We ran HISS on interstitial H near the interface of pseudomorphic Ge on Si(001) (5.8 Å into Ge from interface 1, 2 Ge bonds at q = +1, 1 Ge bonds at q = -1) (remark: one site in one model; shallow levels aren't counted) and found that its stable defect charge at E_F − E_V = 0, with E_V that of Ge is 1 e and its thermodynamically stable charge state for E_F at the Ge CBM is -1 e.